{"compound": "monoclinic Er2Al3Si2", "space_group": "C2/m, no. 12", "method": "r2SCAN", "incompressibility [GPa]": 97}